formula & space group & functional & formation energy [eV per atom] \\
\hline
Li7ZrN2 & P-3m1 & r²SCAN & -0.58 \\